Q: What does LDA give for InAlGa2As2Sb2 [Pm]?
A: The excess enthalpy over a mechanical mixture of Pm InGa₃As₂Sb₂ and Pm InAl₃As₂Sb₂ is 2.317 meV atom⁻¹.